According to r²SCAN+rVV10, K4Br3Cl in Cmmm, no. 65 has an electric field gradient Vzz at Cl of 0.27 ×10²¹ V/m², an EFG asymmetry parameter η at the Cl site of 0.89, a modulus of the chlorine nuclear quadrupole coupling e²Qq/h of 0.539 MHz and a highest zero-field quadrupole resonance frequency of the Cl nuclei of 0.303 MHz.

According to DFT-r2SCAN, Mg3Au4Ga4 in Immm, no. 71 has a Re(ε) at 633 nm of -15 and an imaginary part of the dielectric constant at a wavelength of 633 nm of 20.

According to r²SCAN+rVV10 shifted to the HSE06 gap, FeZr6Cl14 in Cmce, no. 64 has a calculated absorption onset relative to the band gap of 0.08 eV, a threshold energy for direct absorption of 10 per micrometer of 2.50 eV, an α_direct at λ = 589 nm of 0.00 per μm and an ideal solar cell efficiency η (thickness L = 0.5 μm, direct absorption) of 14.9 %.

According to DFT-r2SCAN, Sm3MnAlS7 in P6_3, no. 173 has a maximum sphere-projected spin moment ms without 4f moments of 4.20 μB, a mean spin splitting ⟨ΔEs⟩ of the filled bands (topmost 1 eV) of 0.019 eV, a mean spin splitting ⟨ΔEs⟩ of the empty bands (lowest 1 eV) of 0.022 eV and a stabilization energy of the best altermagnetic state over the best competing magnetic state of 0.1 meV per magnetic atom.